Simulation summary

Crystal; Space group; Functional; Magnetic moment per atom [μB/atom]
Sc2ZrRe5; R-3m; r²SCAN; 0.00
Cu7 Se4; I41/amd; r²SCAN; 0.00
LiAsTeO6; P42nm; r2SCAN+rVV10; 0.00
Li3TaO4; Pmn21; PBE0; 0.00
Ir4 Ni8 O32 Pd1 Pt3; Pmm2; r²SCAN; 0.00
In2 O4 W1; C2; r2SCAN+rVV10; 0.00
roquesite (copper indium disulfide); -; r²SCAN; 0.00
Y3ThN4; Pm-3m; r²SCAN; 0.00